HSE06 on r2SCAN geometries gives an O atom (bonded to 1 In, 2 Ga and 1 Zn at 1.89 to 2.24 Å) in underdense amorphous InGaZnO4 of density 5.53 g/cm³ (defect-free quenched configuration #8) (remark: such values missed their lab check; a learned potential made the glass) a C_Q(¹⁷O) of -3.34 MHz.